Simulation summary

| formula | space group | functional | calculated largest gap near E_F [eV] | calculated energy gap between occupied and unoccupied states [eV] |
|---|---|---|---|---|
| Al6In2As3Sb5 | R3m, rhombohedral | HSEsol | 0.407 | 0.407 |